LDA+SOC run on Co2Cu2Ti (space group #139) finished: theoretical band gap = 0.00 eV
optB86b-vdW run on CuAuMg6Zn4 (space group Imm2) finished: theoretical band gap = 0.00 eV
HSE run on CaCsCO3F (space group #187) finished: theoretical band gap = 6.18 eV
HSE run on Y2AgGa (space group P4/mmm), on the lattice of Y2CuGa finished: theoretical band gap = 0.00 eV
r2SCANh run on In3BN3P (space group #156) finished: theoretical band gap = 0.19 eV
DFT-LDA run on BiTaTi2 (space group #123) finished: theoretical band gap = 0.00 eV
mBEEF run on AuCaAs (space group #186) (remark: doubtful) finished: theoretical band gap = 0.00 eV
r2SCAN+D3(BJ)-ATM+SOC run on 3R-CuLaO2, +2.4% isotropic strain within the (0001) plane finished: theoretical band gap = 2.43 eV
optB88-vdW run on SnHfTi2 (space group #63) finished: theoretical band gap = 0.00 eV
DFT-LDA run on Hg3MgTe4 (space group #215) finished: theoretical band gap = 0.00 eV
MS1 run on ScInN2 (space group #122), constrained to the InGaN2 lattice finished: theoretical band gap = 2.42 eV
evGW0@r2SCAN run on V4IBr7 (space group #156) (remark: not the ground state) finished: theoretical band gap = 4.19 eV
MS-PBEl run on WV4 (space group #166) finished: theoretical band gap = 0.00 eV
HSE run on KBrCl2 (space group #166), sheared by +3% between the [1-100] and [0001] axes finished: theoretical band gap = 3.78 eV
HSE run on tetragonal YSi2, +3% biaxial (110) strain at constant perpendicular cell length finished: theoretical band gap = 0.00 eV [measured: unstrained YSi2 (phase not stated): band gap = 0 eV (metallic, no gap)]
WC run on SnLu2N (space group #166) finished: theoretical band gap = 0.00 eV
HSE run on Ge6MoWCo4 (space group #139) finished: theoretical band gap = 0.00 eV
HSE12s run on MoIr (space group Cmmm) (remark: doubtful: it relaxed to a cell whose proportions differ from the given one's by over 8%) finished: theoretical band gap = 0.00 eV [measured: MoIr (Pmma): band gap = 0 eV (a metal, no gap)]
DFT-LDA run on ZnSc3N (space group #221) finished: theoretical band gap = 0.00 eV
RS-DDH run on TiO2(B) (space group #12) finished: theoretical band gap = 4.58 eV [measured: band gap = 3.0 eV (TiO2 (B), n-type)]
r2SCAN+D3(BJ)-ATM run on SnC (space group #156), +2.4% isotropic strain within the (0001) plane finished: theoretical band gap = 0.72 eV
GW (G0W0@r2SCAN) run on SnZnSc2O6 (space group #146), uniaxial [0001] strain of +2% finished: theoretical band gap = 5.05 eV
HSE run on Cu2AuAsTe4 (space group #121), constrained to the AgCu2AsTe4 lattice finished: theoretical band gap = 0.00 eV
WC run on Co4SiGe (space group #123) finished: theoretical band gap = 0.00 eV
HSE run on TlRb5C2O6F2 (space group #6) finished: theoretical band gap = 5.16 eV
HSEsol run on Ga4TeSeS2 (space group #8), +1% isotropic strain within the (100) plane finished: theoretical band gap = 1.42 eV
HSE run on Zn2SeTe (space group #160), +2% isotropic strain within the (0001) plane finished: theoretical band gap = 1.51 eV [measured: unstrained ZnSe0.5Te0.5 (alloy, F-43m): band gap = 2.12 eV]
HSE run on ReLi2Cl6 (space group #148) finished: theoretical band gap = 2.83 eV
PBEsol+D3 run on Ga4P2AsSb (space group #156), [1-100] axis strained by +2%, remaining dimensions unchanged finished: theoretical band gap = 0.00 eV
HSE run on Bi2Ba2O7 (space group #74) finished: theoretical band gap = 1.56 eV
HSE run on full-Heusler AlRh2Hf finished: theoretical band gap = 0.00 eV
HSE12s run on 8H-SiC (space group P63mc), +1% biaxial strain in the (0001) plane, other dimensions held finished: theoretical band gap = 2.64 eV [measured: unstrained SiC (8H, P63mc): band gap = 2.86 eV (indirect, exciton gap)]